First-principles data

delafossite silver cobalt oxide (R-3m, no. 166), temperature: 300 / r2SCAN+U / relative weight of four-phonon processes in the scattering of heat-conducting phonons at 300 K (r2SCAN+U Boltzmann transport) 10 % / MFP above which phonons contribute half of κL at 300 K from the Boltzmann transport equation with r²SCAN+U 101.3 nm
manganese(III) fluoride (C2/c, no. 15), temperature: 300 / r2SCAN+U / relative weight of four-phonon processes in the scattering of heat-conducting phonons at 300 K (r2SCAN+U Boltzmann transport) 11 % / MFP above which phonons contribute half of κL at 300 K from the Boltzmann transport equation with r²SCAN+U 9.9 nm